DFT (PBE) predicts that tetragonal BaAl2ZrS6 (I-42m, #121) has a mean electron effective mass of 0.65 m_e.
r²SCAN+D3(BJ) predicts that rhombohedral Mg6ZnS7 (R-3m, #166) (under uniaxial strain of +1% in the [0001] direction) has a mean electron effective mass of 0.43 m_e.
GLLB-SC predicts that trigonal ordered WS0.5Se0.5Te (P3m1, #156) (ε_biax = +3% in the (0001) plane, all other strains zero) (remark: doubtful: the gap is so narrow that the bands may be inverted) has a mean electron effective mass of 0.53 m_e.
DFT (PBE) gives rhombohedral Al3B2P2As3 (R3m, #160) ((11-20)-plane biaxial strain: -3%) (remark: doubtful: the gap is so narrow that the bands may be inverted) a mean electron effective mass of 0.41 m_e.
revPBE predicts that 10H-SiC (P3m1, #156) has a mean electron effective mass of 0.49 m_e. As measured, SiC (α, P63mc) has an electron mass of 0.6 m_e (averaged effective mass).
DFT (PBE) gives CsCl-type CsAu (under uniaxial strain of -1.2% in the [001] direction) (remark: doubtful) a mean electron effective mass of 0.27 m_e.
PBE+D3(BJ) predicts that trigonal NaInCl4 (P3m1, #156) has a mean electron effective mass of 0.29 m_e.
r²SCAN+rVV10 gives K5Sr2Bi3 (I4/mmm) a mean electron effective mass of 0.12 m_e.